First-principles data

DFT-r2SCAN run on MgMoPd₆ (P4/mmm), Pd-site Co (Co_Pd) (next to 4 Mo and 8 Pd), substituted fraction x = 1/24 finished: lattice constant a = 3.886 Å, lattice constant c = 7.863 Å, mean distance from the doped site to its 12 nearest neighbours = 2.679 Å, change in volume per atom = -0.984 %
PET-OMat-S (machine-learned potential) run on Sc₂RhZn (P4/mmm) (remark: without LO-TO splitting) finished: highest zone-center phonon frequency = 274 cm⁻¹
DFT-PBEsol run on NaO₄I(0 0 1) surface (C2/c), d_slab = 11.7 Å finished: ionization potential = 8.2 eV
PBE0 run on Cs₈Ag₃AuBi₄ (C2/m) (remark: doubtful: it includes the strain energy of another functional's geometry) finished: energy of mixing from Cs2AuBi and Cs2AgBi in the Cmcm structure = 0.798 meV/atom
HISS run on V₆RhCo (Pm3̄) finished: density of states within about 0.4 eV of the Fermi level = 0.414 states/eV per atom
GAM run on Mg₄SnSiO₈ (P3m1), neutral Mg vacancy (V_Mg) (site 2 of 2), periodic cell with 42 atoms finished: net spin moment of the cell = 2 μB, largest spin moment on one atom = 0.389 μB
SevenNet-0 (machine-learned potential) run on BaPd₄B(0 0 1) surface (Pnma), d_slab = 6.0 Å finished: surface energy = 0.7 J/m²
mTASK run on LiBa2ReN4 (P21/m) finished: calculated widest gap near the Fermi level = 3.128 eV, calculated gap between filled and empty levels = 3.128 eV
DFT (LDA) run on K₄CdBr₆ (R3̄c), neutral K vacancy (V_K) (6-fold site), pure-element reservoirs, 44-atom supercell (remark: doubtful: it includes the strain energy of another functional's geometry) finished: formation energy = 5.0 eV
HISS run on Be₂HgZnTe₄(112̄0) surface (P3m1), d_slab = 6.3 Å (remark: doubtful: it includes the strain energy of another functional's geometry) finished: surface energy = 0.2 J/m²
DFT-r2SCAN run on Pd₁₃Au₃ (Amm2), Pd-site Fe (Fe_Pd) (site 1 of 7), substituted fraction x = 1/26 (remark: doubtful) finished: net spin moment of the cell = 11.22 μB
HSEsol run on Sn₅Te₆(1 1 0) surface (C2/m), d_slab = 6.2 Å finished: density of states within about 0.2 eV of the Fermi level = 0.320 states/eV per atom
DFT-PBEsol run on GeSi₃(1 0 0) surface (Pmmn), 9.7 Å layer with hydrogen surface passivation finished: calculated band gap = 1.0 eV
DFT-r2SCAN run on LaRu₂Ge₂(1 0 0) surface (I4/mmm), d_slab = 6.4 Å finished: density of states within about 0.2 eV of the Fermi level = 0.725 states/eV per atom
PBEsol+DMFT run on CaMg₂Pd₉ (P4/mmm), Mg-site In (In_Mg), substituted fraction x = 1/4 finished: largest lasting moment of a d shell in the paramagnet = 0.050 μB, largest instantaneous moment of a d shell = 0.599 μB
DFT-PBEsol run on wurtzstannite Cu₂ZnGeS₄, S-site Br (Br_S) (site 2 of 3), substituted fraction x = 1/16 finished: net spin moment of the cell = 0.926 μB, largest spin moment on one atom = 0.166 μB
DFT (LDA) run on In₂GaP₂As (Pm), neutral In vacancy (V_In) (site 2 of 4), pure-element reservoirs, 24-atom supercell (remark: doubtful: it includes the strain energy of another functional's geometry) finished: formation energy = 4.0 eV
DFT-r2SCAN run on BaRh2In9 (P6/mmm), Pd substituting for Rh, 1 in 4 finished: lattice constant a = 8.899 Å, lattice constant c = 4.352 Å, mean distance from the doped site to its 9 nearest neighbours = 2.822 Å, change in volume per atom = 0.985 %
DFT-PBEsol run on Pt₃Ni₄(0 1 0) surface (Immm), d_slab = 5.4 Å finished: work function = 5.2 eV
DFT-PBEsol run on Sc6P2As3Sb (C2/m) finished: bulk modulus = 91 GPa
DFT-PBEsol run on YNb2Al4 (I4/mmm), neutral Al-on-Nb antisite, 28-atom cell (remark: doubtful: the average over energy may be far from the value at the Fermi level itself, and can even change the other way) finished: density of states within about 0.4 eV of the Fermi level = 0.598 states/eV per atom
N12 run on MgRuGa, (100) surface slab, approximately 10 Å thick, indexed in the unit cell of the ordered structure finished: density of states within about 0.2 eV of the Fermi level = 0.592 states/eV per atom
DFT-PBEsol run on Sc₂InAl₂N₅(0 1 0) surface (Imm2), d_slab = 8.8 Å finished: surface energy = 1.1 J/m²
DFT-r2SCAN run on CdAs₂ (Pna2₁) finished: lattice constant a = 10.37 Å, lattice constant b = 5.702 Å, lattice constant c = 5.577 Å, density = 5.284 g/cm³, mean distance to the nearest neighbour = 2.483 Å, shortest distance between two atoms = 2.403 Å [measured: CdAs2 (tetragonal, I4122): density = 5.8 g/cm³]
DFT-PBEsol run on ScTeSe(0 1 0) surface (Cmcm), d_slab = 14.5 Å finished: surface energy = 0.6 J/m²
DFT-PBEsol run on Sc5Pd2Au (I4/mcm), neutral Sc-on-Au antisite, 32-atom cell finished: density of states within about 0.4 eV of the Fermi level = 1.137 states/eV per atom
DFT (LDA) run on SiC(0 1 0) surface (Amm2), d_slab = 6.3 Å (remark: doubtful: it includes the strain energy of another functional's geometry) finished: surface energy = 2.6 J/m² [measured: SiC (hexagonal, P63mc): mean surface energy = 3 J/m²]
DFT-PBEsol run on Rb₂BaCd₂Se₃S (Cm) (remark: doubtful) finished: hole mass (harmonic mean over directions) = 0.917 m_e
DFT-r2SCAN run on BaSb₂AlGaO₇ (R3) finished: formation energy = -2.3 eV per atom
DFT-HSE06 run on Pb₇SnS₆Se₂ (P2/m), S-site P (P_S) (next to 4 Pb and 2 Sn), substituted fraction x = 1/12 finished: calculated widest gap near the Fermi level = 0.371 eV, calculated gap between filled and empty levels = 0.000 eV
HSE12 run on NbRuGe(112̄0) surface (P6̄m2), d_slab = 8.5 Å (remark: doubtful: it includes the strain energy of another functional's geometry) finished: surface energy = 2.6 J/m²
DFT-r2SCAN run on RuCoGaSi (F4̄3m), neutral Co vacancy (V_Co), periodic cell with 32 atoms finished: mean outward shift of the defect site's first shell of neighbours = -0.093 Å, largest shift of a host atom = 0.139 Å